Calculated properties

When the recoil ejection of N from the surface of initially adsorbate-free Cu(111) slab with N added at an areal density of 13.7 nm⁻² (kick along the outward normal to the N atom, which has 4 N-Cu bonds to the surface and is outermost, 0.66 nm² cell at 0 K) is calculated with r²SCAN, the mean nitrogen-copper bond length to the surface before the kick is 1.85 Å, the Bader partial charge on the recoil nitrogen atom before it is kicked is -1.10 e and the mean partial charge from Bader analysis on the copper attached to it before momentum transfer is 0.52 e.